- α-BiB3O6 (C2): G0W0 from r2SCAN (with r2SCAN's spin-orbit coupling added) calculated lowest direct energy gap at the G0W0 level including spin–orbit interaction 6.35 eV, calculated direct QP gap minus fundamental QP gap (G_0W_0, SOC included) 0.37 eV
- KMoNaO4 (Cmcm, No. 63): G0W0 from r2SCAN (with r2SCAN's spin-orbit coupling added) calculated lowest direct energy gap at the G0W0 level including spin–orbit interaction 7.76 eV, calculated direct QP gap minus fundamental QP gap (G_0W_0, SOC included) 0.00 eV